Calculated properties

GaZn₃Ba₄ in Pmm2; r2SCAN; resistivity times mean free path along worst axis 108 ×10⁻¹⁶ Ω m²
PrLaK₂O₄ in P2/m; r2SCAN; volume 18.4 Å³/atom
TlTi2Cl6 in C2/m; HSE06; sizes of the largest moments within atomic spheres (Ti) 1.18 μB
PtPdSr₂ in P2₁/m; r2SCAN; bulk modulus 49 GPa